First-principles data

According to RPBE, a two-dimensional crystal of CrTe2 has a work function of 4.74 eV.
At the GGA-PBE level, a two-dimensional crystal of ordered SbTa0.5Nb0.5S4 shows a work function of 5.58 eV.